Computed values

Q: What does DFT (r2SCAN) give for Mg2Ge2As3P (C2)?
A: The avg. distance from P to its 4 NNs is 2.445 angstrom and the avg. distance from As to its 4 NNs is 2.524 angstrom.